DFT results

crystal, space group, case, measured, functional, remark, result
15R-ZnS, R3m, +1.5% biaxial strain in the (0001) plane, "unstrained ZnS (phase not stated): hole mass 0.58 m_e (300 K, zincblende and wurtzite not distinguished)", LDA, -, orientationally averaged effective hole mass (harmonic average) 0.392 m₀; energy difference ΔE with respect to the unstrained lattice 4.275 meV/atom; direction-averaged in-plane stress σ_ip (positive for tension) 2.369 GPa
K2CO3, P2_1/m, -, -, r2SCAN, doubtful, orientationally averaged effective hole mass (harmonic average) 7.541 m₀